Cr2SiO5 in I41/amd, temperature: 600 / Boltzmann equation in the hybrid HSE06 / mean width of the phonons, as a share of their frequency, at 600 K by the Boltzmann equation in HSE06: 1.86 % / share of the lattice thermal conductivity that is tunnelling between modes at 600 K by the Boltzmann equation in HSE06: 6.14 %